r2SCAN+rVV10 run on 180° ferroelectric domain wall lying in the (10-10) plane of wurtzite InN, the zigzag inversion boundary IDB*, at +2% biaxial strain across the polar axis (remark: this method missed its lab check; one structure has almost no gap) finished: lattice expansion perpendicular to the wall plane = 6 pm
r2SCAN run on monoclinic HfO2 (P21/c), interstitial C, net spin 0 μB at charge +4 and 1 μB at charge +3, in a metastable form at charge +4 (remark: one charge is never the lowest (negative U); such values missed their lab check) finished: relaxation energy in charge state +4, from the equilibrium geometry of charge state +3 = 2.03 eV, Huang–Rhys factor for lattice relaxation after the charge-state change +3 → +4, evaluated in charge state +4 = 49, 1D effective phonon energy ħΩ, charge +4, +4/+3 CCD = 38 meV, relaxation energy in charge state +3, from the equilibrium geometry of charge state +4 = 1.91 eV, Huang–Rhys factor for lattice relaxation after the charge-state change +4 → +3, evaluated in charge state +3 = 39, 1D effective phonon energy ħΩ, charge +3, +4/+3 CCD = 45 meV
r2SCAN+rVV10 run on single Ti atom on unsupported 1H-phase MoS2 monolayer with a pore left by removing one Mo and its full shell of six S, at the transition state for passing through (remark: the top is a crossing of two electronic states) finished: d⊥ from the sheet mid-plane = 0.54 angstrom, net Bader charge of Ti = 1.13 e, site-projected moment of Ti (Hirshfeld scheme) = 0.89 μB, net spin magnetization = 0 μB, minimum Ti–Mo distance = 2.89 angstrom, ΔE_def(sheet) = 0.36 eV
HISS + transition-state theory with a kT/h prefactor run on regular silicon-silicon bond close to the Si(001)/nitrided SiO2 interface, 1.2 Å into the Si from interface 1, total charge 0, reaction: Si-Si + H2 → Si-H + H-Si (remark: one path at one site in one model; not checked against measurements) finished: log10(kf/s⁻¹) with zero-point energy correction at 125 °C = -17.1, log10(kf/s⁻¹) with zero-point energy correction at 400 °C = -4.6, log10 k_−1 (k_−1 in s⁻¹, reverse step, ZPE-corrected) at 125 °C = -4.4, log10 k_−1 (k_−1 in s⁻¹, reverse step, ZPE-corrected) at 400 °C = 2.9
r2SCAN+rVV10 run on α-PbO2-type TiO2 with 1 Al for Ti and 1 F for O in 16 formula units, lowest arrangement found, stress-free, space group P1 (remark: not checked against measurements; the α-PbO2-type cell's phonons weren't tested) finished: length of the shortest cell axis = 4.524 angstrom, length of the second-longest cell vector = 4.880 angstrom, longest cell parameter = 5.486 angstrom, volume per f.u. = 30.28 Å3, largest deviation of an atom from its ideal position = 0.14 angstrom
PBE0-D3(BJ)//ωB97X-D3(BJ) run on the gas-phase dissociation PdCl2(PMe3) → PdCl(PMe3) + Cl (remark: not checked against measurements) finished: bond dissociation energy at 0 K = 3.29 eV
RPBE-D3//r2SCAN+rVV10 run on OH on a free-standing MoS2 monolayer, coverage 0.72 per nm², intact (remark: not checked against measurements) finished: adsorption energy, defined as E(adsorbate/surface) − E(surface) − E(free adsorbate) = -0.53 eV
r2SCAN+rVV10//rev-vdW-DF2 run on Al(Me-amd)(CH3)2 adsorbed on Al-terminated RuAl(100), Me-amd: N,N'-dimethylacetamidinate (remark: the same calculation in rev-vdW-DF2 missed its lab check on binding energies) finished: adsorption Gibbs free energy ΔG_ads(T, p) at T = 200 °C and p = 10 Pa, harmonic approximation = -0.09 eV, adsorption Gibbs free energy ΔG_ads(T, p) at T = 300 °C and p = 10 Pa, harmonic approximation = 0.29 eV, adsorption Gibbs free energy ΔG_ads(T, p) at T = 400 °C and p = 10 Pa, harmonic approximation = 0.66 eV
LAK on r2SCAN geometries run on amorphous In-Ga-Zn oxide (In:Ga:Zn = 2:1:1), Zn atom (bonded to 4 O and 1 H; to 5 O without the defect; 2.08 Å from the defect) at an O vacancy holding two H (charge +2; as one H on metal and a hydroxyl; the missing O was bonded to 2 Ga and 1 Zn; nearest metals Ga at 1.8 Å, Ga at 1.9 Å, Zn at 2.1 Å, Ga at 2.5 Å and Ga at 3.7 Å) (remark: such values missed their lab check; a learned potential made the glass) finished: electric quadrupole interaction constant C_Q(⁶⁷Zn) = -40.0 MHz
CCSD(T)//ωB97X-D3(BJ) run on the gas-phase dissociation RhI3 → RhI2 + I (remark: not checked against measurements; some of this molecule's thresholds have a large triples correction; includes a large, rough spin-orbit shift; a ground state's spin is unsure) finished: bond dissociation energy at 0 K = 1.74 eV
LAK on r2SCAN geometries run on a-InGaZnO4 at a low density of 5.53 g/cm³, O atom (bonded to 1 In and 2 Ga; 2.80 Å from the defect) at interstitial H (charge +1; as a hydroxyl; nearest metals In at 2.6 Å, In at 2.6 Å, In at 2.7 Å, Ga at 2.8 Å and Ga at 2.8 Å) (remark: such values missed their lab check; a learned potential made the glass; includes a lasting rearrangement of the glass) finished: C_Q (e²qQ/h) of ¹⁷O = 5.72 MHz
CCSD(T)//ωB97X-D3(BJ) run on gas-phase dissociative electron attachment e⁻ + AcOEt → OAc⁻ + C2H5, parent molecule: ethyl acetate (remark: not checked against measurements) finished: 0 K thermochemical threshold energy = 0.57 eV
ωB97X-D3(BJ) run on gaseous RuF2Cl⁺, quintet, cation of: chlorodifluororuthenium (remark: a ground state's spin is unsure) finished: center-to-ligand Ru-F separation = 1.803 angstrom, d(Ru–Cl) = 2.107 angstrom, Cl-Ru-F bond angle (min.) = 100 °, maximum Cl–Ru–F valence angle = 101 °, F–Ru–F valence angle = 159 °
PBEsol on r2SCAN geometries run on W2C (P-31m, No. 162), dissolved Ni, rich limits set by the pure elements or spontaneous vacancies, ignoring other compounds (remark: the same calculation in r2SCAN missed its lab check) finished: activation energy for W-vacancy-mediated diffusion at equilibrium under W-rich conditions, referenced to the most stable site = 4.41 eV, equilibrium activation energy for diffusion by the W vacancy mechanism, relative to its most stable site (C-rich limit) = 4.31 eV
PBEsol ΔSCF on r2SCAN+rVV10 geometries run on α-Al2O3 with a hydroxylated (1-102) facet carrying terminal OH at 4.1 nm⁻² and bridged OH at 4.1 nm⁻², surface O atom (bonded to Al, and to Si of the adsorbate; accepting an H bond from O; level with the adsorbate-free surface's top heavy atom) beside the adsorbed product of the step O-H* + SiMe3(NMe2) → O-SiMe3* + HNMe2, coverage 0.82 per nm² (remark: its lab check passed, but had no case like this; the product may have lower forms) finished: O 1s core-electron binding energy (CEBE) from the adsorbate-free substrate's vacuum level on a scale anchored to one measured line = 535.34 eV, ΔBE(O 1s) vs. the substrate peak = -0.53 eV
RPBE//rev-vdW-DF2 run on atomic Ni adsorbed on Ni/Si-terminated NiSi(111) precovered with 13.0 Si per nm², 1.16 nm² cell (remark: the same calculation in rev-vdW-DF2 missed its lab check on clean surfaces) finished: E_form relative to bulk Ni = -0.45 eV, E_ads − E_ads(clean surface), positive if weaker = 0.14 eV